We ran r2SCAN on SnIn5Ru6 in Cmmm (-2% (001) biaxial strain) and found that its a-axis lattice constant is 4.442 Å, its b is 13.34 Å, its unit-cell edge length c is 6.554 Å, its calculated density is 11.11 g/cm3, its mean nearest-neighbour distance is 2.740 Å and its shortest Sn nearest-neighbour distance is 2.729 Å.

When Ta2TiGe6 in C222 is calculated with PET-OMat-S (machine-learned potential), the mean atomic volume is 16.3 Å³/atom.

We ran PBEsol on TaAg3S3Te in R3m and found that its static k value is 6.0.

When SiAsS3 in C2/m is calculated with rev-vdW-DF2, the strong optical absorption onset E_onset at 10 μm⁻¹ is 2.174 eV, the reflectance at 589 nm is 38.11 %, the refractive index n (λ = 589 nm) is 4.199, the optical extinction coefficient at a wavelength of 589 nm is 0.330, the refractive index n (λ = 193 nm) is 1.550 and the optical extinction coefficient at a wavelength of 193 nm is 1.628.

We ran RPA@r2SCAN on W2VTa in Fm-3m and found that its E_form is -0.04 eV/atom.

We ran PET-OMat-S (machine-learned potential) on Co2Ge3Si in Aem2 and found that its mean atomic volume is 14.2 Å³/atom.

When NiPtTi2Si2 in R3m (under uniaxial strain of +1.2% in the [11-20] direction) is calculated with BLYP, the mean atomic volume is 16.6 Å³/atom.

We ran r2SCAN on Ga2InBP4 in P1 and found that its mean atomic volume is 19.3 Å³/atom.

When HfNbS3Te in P3m1 is calculated with HSE06, the calculated VBM–CBM gap is 0.00 eV.

When Y5S6 in C2/m (+3.38% shear strain between [010] and [001]) is calculated with r2SCAN, the calculated VBM–CBM gap is 0.00 eV.

We ran rev-vdW-DF2 on Sn2InAg9 in P-6m2 ((0001) biaxial strain, ε∥ = +3%, ε⊥ = 0) and found that its average DOS within approximately ±0.4 eV of the Fermi level is 0.323 states/eV per atom.

When PtCu5Al4 in P3m1 (-1.2% biaxial strain in the (0001) plane) is calculated with HSE06, the calculated VBM–CBM gap is 0.00 eV.

When PbAlTi4C2 in P-6m2 is calculated with PET-OMat-S (machine-learned potential), the C44 is 83.59 GPa, the isotropic Poisson ratio (VRH) is 0.210, the longitudinal acoustic velocity (polycrystalline average) is 6.303 km/s, the transverse sound velocity vt of the polycrystalline aggregate is 3.817 km/s and the Debye temperature from elastic constants is 510.1 K.

We ran PBEsol on HfZrZn2Ga4 in I4/mmm and found that its average DOS within approximately ±0.2 eV of the Fermi level is 0.259 states/eV per atom.

We ran optPBE-vdW on AlInPSb in P222_1 (remark: doubtful: the gap is so narrow that the bands may be inverted) and found that its hole effective mass (harmonic mean over directions) is 0.078 m_e.

We ran MACE-MPA-0 (machine-learned potential) on Ba2CuAsBi in Cmc21 (remark: without LO-TO splitting) and found that its highest phonon wavenumber at q = 0 (without LO–TO splitting) is 202 1/cm.

When TiMoN2 in P-3m1 is calculated with r2SCAN (remark: doubtful), the mean Fermi velocity ⟨vF⟩ is 3.427 10⁵ m/s.

When Ba2CdOsO6 in Fm-3m is calculated with PBEsol+SOC, the average DOS within approximately ±0.2 eV of the Fermi level is 0.524 states/eV per atom, the highest spin moment of any atom is 1.040 μB and the magnitude of the largest atomic orbital magnetic moment is 0.297 μB.

When NbHf3CN2 in Imm2 is calculated with PBEsol, the average DOS within approximately ±0.2 eV of the Fermi level is 0.436 states/eV per atom.

When CaPdGe in P21/c is calculated with HSE12s, the average DOS within approximately ±0.4 eV of the Fermi level is 0.325 states/eV per atom.

We ran MACE-MPA-0 (machine-learned potential) on Y2CaSrO8 in Cm and found that its E_form is -2.56 eV/atom.

We ran PBEsol on SnNi2La2SiC2 in P4mm and found that its average DOS within approximately ±0.2 eV of the Fermi level is 0.479 states/eV per atom, its shear modulus (VRH average) is 48.78 GPa, its VRH-averaged elastic modulus E is 128.5 GPa, its C11 is 165.5 GPa, its C12 is 91.14 GPa and its C13 is 87.13 GPa.

When Mn3MgSeTe3 in Amm2 is calculated with PBEsol (remark: not the ground state), the net spin moment is 1.87 μ_B/atom.

When Pt2RhRu3 in P3m1 is calculated with PBEsol+DMFT, the largest long-lived d-shell local moment in the paramagnetic state is 0.145 μB, the maximum short-time (τ = 0) d-shell moment is 1.597 μB and the quasiparticle mass enhancement factor m*/mb is 1.130.

We ran MACE-MPA-0 (machine-learned potential) on CoV5Si2 in P-4m2 and found that its mean atomic volume is 12.3 Å³/atom.

We ran PBEsol on PdFeS2 in P-6m2 (with the lattice vectors of VPdS2) and found that its calculated VBM–CBM gap is 0.00 eV.

We ran r2SCAN on ZnHg4SeTe4 in R3m and found that its E_form is -0.26 eV/atom.

When ZnBaNaSb in F-43m (with the lattice vectors of NaBaHgSb) is calculated with PET-OMat-S+D3(BJ) (machine-learned potential), the bulk modulus is 24 GPa.

When Ta5In3 in Cmmm is calculated with HSE06, the mean atomic volume is 19.0 Å³/atom.

We ran rVV10 on C11H8BrN3O in P-1 (at 1 GPa) (remark: doubtful) and found that its hole effective mass (harmonic mean over directions) is 2.114 m_e.

We ran HSE06 on AlInS2 in Cm (with the lattice vectors of InAlSe2) and found that its calculated VBM–CBM gap is 2.07 eV.

We ran HSE06 on CoNb in Pnma and found that its calculated VBM–CBM gap is 0.00 eV.